Calculated properties

Task: estimate the r²SCAN result for the (100) surface of HfVSi₂ (hafnium vanadium silicide) (Pbam, no. 55).
Answer: surface energy per unit area 2.1 J/m^2

Task: estimate the r²SCAN result for the (13-3) surface of AgSi2P3 (Cc).
Answer: surface energy per unit area 0.7 J/m^2

Q: What does r²SCAN give for the (100) surface of Ti₃Fe₃AlSb₃ (titanium iron aluminum antimonide) (Imm2, no. 44) (non-spin-polarized)?
A: The surface energy per unit area is 1.6 J/m^2.

Task: estimate the r²SCAN result for the (111) surface of intermetallic LuSc₂WRu₄ (Fd3̄m, no. 227).
Answer: surface energy per unit area 2.3 J/m^2

Q: What does r²SCAN give for the (201) surface of sodium lanthanum titanate (NaLaTi₂O₆) (Cmmm, no. 65)?
A: The surface energy per unit area is 1.1 J/m^2.

Q: What does r²SCAN give for the (101) surface of V₃Mo₂Re₄N₈ (vanadium molybdenum rhenium nitride) (Pmn2₁, no. 31)?
A: The surface energy per unit area is 2.7 J/m^2.

Task: estimate the r2SCAN+U result for the (100) surface of Hg4Ti6Ta4O25 (P2/c).
Answer: surface energy per unit area 0.6 J/m^2

Task: estimate the r²SCAN result for the (111̄) surface of Sr₄Zn₂Ta₂O₁₁ (strontium zinc tantalum oxide) (Cm, no. 8).
Answer: surface energy per unit area 0.8 J/m^2

Task: estimate the r²SCAN result for the (111̄) surface of O48 Pb15 Te1 Zr16 (Cm, no. 8).
Answer: surface energy per unit area 1.1 J/m^2

Task: estimate the r²SCAN result for the (0001) surface of Cu6 Se1 Te2 (P3̄m1, no. 164).
Answer: surface energy per unit area 0.1 J/m^2

Q: What does r2SCAN+rVV10 give for the (110) surface of Cl2 Hg1 I2 Rb2 (P2₁/m, no. 11)?
A: The surface energy per unit area is 0.2 J/m^2.

Task: estimate the r²SCAN result for the (010) surface of Tm3Ru2Ge3 (Cmcm).
Answer: surface energy per unit area 1.1 J/m^2

Q: What does r²SCAN give for the (211) surface of Ni₂In₂O₇ (nickel indium oxide) (Fd3̄m, no. 227) (non-spin-polarized)?
A: The surface energy per unit area is 1.9 J/m^2.

Q: What does r²SCAN give for the (101̄0) surface of Ba1 O4 Si1 Sr1 (P3, no. 143) (remark: perhaps lowered by a distortion)?
A: The surface energy per unit area is 0.9 J/m^2.

Task: estimate the r²SCAN result for the (110) surface of Sr₁₅HgSn₈O₃₂ (strontium mercury tin oxide) (Pm, no. 6).
Answer: surface energy per unit area 1.1 J/m^2

Q: What does r2SCAN+rVV10 give for the (101) surface of As1 Fe2 P3 (Pm, no. 6) (non-spin-polarized) (remark: may be polar)?
A: The surface energy per unit area is 2.1 J/m^2.

Task: estimate the r²SCAN result for the (010) surface of strontium orthostannate (Sr₂SnO₄) (Cmce, no. 64).
Answer: surface energy per unit area 0.8 J/m^2

Q: What does r²SCAN give for the (011) surface of As1 H1 Ti2 (Cmcm, no. 63)?
A: The surface energy per unit area is 1.4 J/m^2.

Task: estimate the r²SCAN result for the (331) surface of ZrFeSb (zirconium iron antimonide) (F4̄3m, no. 216).
Answer: surface energy per unit area 1.5 J/m^2

Q: What does r²SCAN give for the (101) surface of Al5Ge (Cmmm)?
A: The surface energy per unit area is 0.9 J/m^2.

Q: What does r²SCAN give for the (1-10) surface of Na2Ba3Sr3Ca2B6N12 (P-1) (remark: may be polar)?
A: The surface energy per unit area is 1.1 J/m^2.

Task: estimate the r²SCAN result for the (010) surface of Pd₂AlO₆ (palladium aluminum oxide) (Cmmm, no. 65).
Answer: surface energy per unit area 0.7 J/m^2

Task: estimate the r²SCAN result for the (111) surface of As1 Ba1 La1 O5 Zr2 (P4/nmm, no. 129).
Answer: surface energy per unit area 1.2 J/m^2

Task: estimate the r²SCAN result for the (110) surface of Al4HfCSe6 (F-43m).
Answer: surface energy per unit area 0.6 J/m^2

Q: What does r²SCAN give for the (0001) surface of C2 In1 Sb1 Zr3 (R3m, no. 160)?
A: The surface energy per unit area is 0.3 J/m^2.

Task: estimate the r²SCAN result for the (101) surface of Ba2SrLaRu2Nb2O12 (P42/nnm).
Answer: surface energy per unit area 1.3 J/m^2

Task: estimate the r²SCAN result for the (111) surface of HfZrO4 (P212121).
Answer: surface energy per unit area 1.6 J/m^2

Task: estimate the r²SCAN result for the (100) surface of Cu3 Ir8 Li4 Sb4 Sc3 Sn6 Zr7 (Cm, no. 8) (remark: may be polar).
Answer: surface energy per unit area 1.5 J/m^2

Q: What does r²SCAN give for the (010) surface of K3AlO3 (C2/m) (remark: perhaps lowered by a distortion)?
A: The surface energy per unit area is 0.5 J/m^2.

Q: What does r²SCAN give for the (211) surface of Ti2MnFe (Fm-3m)?
A: The surface energy per unit area is 2.2 J/m^2.

Task: estimate the r2SCAN+rVV10 result for the (013) surface of K2CuVSe4 (Fddd).
Answer: surface energy per unit area 0.3 J/m^2

Task: estimate the r²SCAN result for the (110) surface of CsCl-type ScRh.
Answer: surface energy per unit area 1.8 J/m^2